Calculations on substitutional Ni on the Mn site (Ni_{Mn}) in CaMnAsBi (I4̄m2) (under +3% of biaxial strain in the (001) plane (on the ordered crystal's own axes), 1 in 10) with PET-OMat-S (machine-learned potential) yield a substitution energy of -0.54 eV.
With PBE+D2, we obtain for a free-standing 2D crystal of diarsenic trioxide (As₂O₃) (Fdd2) (3 layers) a calculated lowest direct band-gap energy E_dir of 3.556 eV. When bulk As2O3 (monoclinic, P21/c) is measured, the band gap is 4.0 eV.
With AM05, we obtain for Zn₂ScInAl₂O₈ (C2/m) (remark: doubtful: it includes the strain energy of another functional's geometry) a mixing enthalpy with respect to Imma ZnScAlO₄ and Imma ZnInAlO₄ of 6.532 meV atom⁻¹.
With DFT-PBE, we obtain for NiAs-type chromium monoantimonide (remark: doubtful: a reported test of magnetic order or of stability may not show what is said of it) a spin polarization near the Fermi level of 31.21 %.
With DFT-PBE, we obtain for B substituting for C (4-fold site) in SnSi2C3 (Imm2) (1 in 15) (remark: doubtful: the moment doesn't fit the electron count, so bands are partly filled on this k-mesh) a total magnetization of the cell of 0.776 μ_B and a maximum spin magnetic moment on a single atom of 0.131 μ_B.
Calculations on the neutral Si vacancy (V_{Si}) (site 3 of 6) in ordered Ge₀.₄Si₀.₆ (Cm) (30-atom cell) with rSCAN yield a calculated occupied-unoccupied gap of 0.000 eV.
With PET-OMAD-S (machine-learned potential), we obtain for the (111) surface of LaB6 (Pm-3m) (9.5 Å film) a surface energy γ of 1.49 J m⁻².
Calculations on L12 ScPt3 (Pm-3m) with DFT-r2SCAN yield a density of electronic states g(E) within roughly 0.4 eV on either side of the Fermi level of 0.570 states/eV per atom.
With DFT-PBEsol, we obtain for a (0 1 0) slab of InAl₂GaAs₃Sb (Cm) (4.2 Å film) an electron affinity of 3.73 eV.
Calculations on the neutral In vacancy (V_{In}) (site 1 of 2) in In₂ScN₃ (Cmc2₁) (24-atom cell) with HSEsol yield a calculated occupied-unoccupied gap of 0.829 eV, a total magnetization of the cell of 3 μ_B and a maximum spin magnetic moment on a single atom of 0.707 μ_B.
Calculations on ordered PtTe₁.₇₅S₀.₂₅ (P3) with DFT-r2SCAN yield a density of electronic states g(E) within roughly 0.4 eV on either side of the Fermi level of 0.358 states/eV per atom.
With vdW-DF-cx, we obtain for the neutral C vacancy (V_{C}) (site 2 of 3) in TiTaNbC₃ (Imm2) (30-atom cell, from the pure elements) (remark: doubtful: it includes the strain energy of another functional's geometry) a defect formation enthalpy ΔHf of 0.58 eV.
Calculations on a neutral Li interstitial (Liᵢ) in ferroelectric lithium metatantalate (40-atom cell) with DFT-PBEsol (remark: doubtful) yield a total magnetization of the cell of 0.001 μ_B and a maximum spin magnetic moment on a single atom of 0.000 μ_B.
With PET-MAD-S 1.6+D3(BJ) (machine-learned potential), we obtain for Br substituting for S (site 1 of 2) in Ga2SeS (P3m1) (1 in 8) a substitution energy of 1.00 eV.
With HSE06@PBE, we obtain for a neutral Sb antisite on the As site (Sb_{As}) (site 5 of 5) in Ga₂Al₅As₅Sb₂ (R3m) (42-atom cell) a calculated largest energy gap near the Fermi level of 0.887 eV and a calculated occupied-unoccupied gap of 0.887 eV.
Calculations on ZnCdP4 (F222) with DFT-PBEsol yield a mixing enthalpy with respect to I4122 CdP₂ and I4122 ZnP₂ of -1.803 meV atom⁻¹.